formula & space group & system & method & remark & formation energy [eV] \\
\hline
Ga$_4$N$_3$As & Pm & neutral gallium vacancy (site 2 of 4), 32-atom cell, chemical potentials of the pure elements & r²SCAN & - & 2.71 \\
Hf$_2$SnGeO$_8$ & Cmm2 & neutral germanium-on-tin antisite, 48-atom cell, chemical potentials of the pure elements & r²SCAN & - & 0.64 \\
Mg$_4$CdZn$_3$O$_8$ & P3m1 & neutral zinc-on-magnesium antisite (site 4 of 4), 48-atom cell, chemical potentials of the pure elements & SevenNet-l3i5 (machine-learned potential) & - & 2.35 \\
SrMgPd$_2$Ga & I$\bar{4}$m2 & neutral strontium self-interstitial, 25-atom cell, chemical potentials of the pure elements & LDA & doubtful: it includes the strain energy of another functional's geometry & 1.34 \\
Ba$_2$AuP & R$\bar{3}$m & neutral phosphorus vacancy, 28-atom cell, chemical potentials of the pure elements & r²SCAN & doubtful & 2.39 \\
Hf$_3$MnN & Cmcm & neutral manganese vacancy, 30-atom cell, chemical potentials of the pure elements & PBEsol & - & 1.21 \\
Cd6SSe2Te3 & Cm & neutral Cd vacancy (site 6 of 6), 36-atom cell, from the pure elements & r²SCAN & - & 3.19 \\
ZrSn$_4$S$_7$Se$_3$ & P3m1 & neutral sulfur self-interstitial, 45-atom cell, chemical potentials of the pure elements & rVV10 & - & 0.79 \\
NaBe$_4$As$_3$ & P4/mmm & neutral interstitial hydrogen atom, 64-atom cell, chemical potentials of the pure elements & PET-OMat-S (machine-learned potential) & - & 2.18 \\
Bi$_2$Sb$_4$Se$_4$Te$_5$ & P1 & neutral tellurium vacancy (site 2 of 5), 30-atom cell, chemical potentials of the pure elements & rVV10 & - & 1.67 \\
LaPdIn4Ga2 & P4/mmm & neutral O interstitial, 32-atom cell, from the pure elements & r²SCAN & - & -2.66 \\
AlSeO$_4$F & P$\bar{1}$ & neutral fluorine self-interstitial, 28-atom cell, chemical potentials of the pure elements & r2SCAN+D3(BJ)-ATM & - & 1.07 \\
V$_6$WGe & Amm2 & neutral germanium-on-vanadium antisite (site 3 of 4), 32-atom cell, chemical potentials of the pure elements & HSE06 & doubtful: it includes the strain energy of another functional's geometry & 0.01 \\
TiNbC & R3m & neutral Ti vacancy (site 1 of 2), 24-atom cell, from the pure elements & vdW-DF-C09 & doubtful: it includes the strain energy of another functional's geometry & 4.59 \\
Ba2PdSe & R-3m & neutral Pd-on-Se antisite, 28-atom cell, from the pure elements & mBEEF & doubtful: it includes the strain energy of another functional's geometry & 3.48 \\
Cd$_3$HgZn$_2$Te$_6$ & Pm & neutral zinc vacancy (site 2 of 2), 24-atom cell, chemical potentials of the pure elements & PBEsol & - & 2.10 \\
Na4CdAs2 & R-3m & neutral Na vacancy (10-fold site), 28-atom cell, from the pure elements & r²SCAN & - & 1.99 \\
Sc$_3$Ni$_4$P$_4$ & C2/m & neutral phosphorus vacancy (9-fold site), 33-atom cell, chemical potentials of the pure elements & r²SCAN & - & 3.12 \\
FePtPdNi & I$\bar{4}$m2 & neutral platinum-on-palladium antisite, 32-atom cell, chemical potentials of the pure elements & SevenNet-0 (machine-learned potential) & - & -0.20 \\
NbCuAl$_2$ & P4/mmm & neutral aluminum vacancy, 32-atom cell, chemical potentials of the pure elements & PET-OMAD-S (machine-learned potential) & - & 2.49 \\
Sc4InAlN6 & Pmm2 & neutral Sc-on-Al antisite, 48-atom cell, from the pure elements & HSE06 & doubtful: it includes the strain energy of another functional's geometry & -2.18 \\
La$_2$IrIn$_8$ & P4/mmm & neutral indium self-interstitial, 33-atom cell, chemical potentials of the pure elements & r2SCAN+SOC & doubtful: it includes the strain energy of another functional's geometry & 0.80 \\
Y$_8$Ge$_3$PS$_4$ & R$\bar{3}$m & neutral yttrium self-interstitial, 32-atom cell, chemical potentials of the pure elements & LDA & doubtful: it includes the strain energy of another functional's geometry & 2.96 \\
Ta$_3$WSe$_8$ & - & neutral selenium vacancy (site 3 of 4) in a sheet, 36-atom cell, chemical potentials of the pure elements & PBEsol & - & 2.76 \\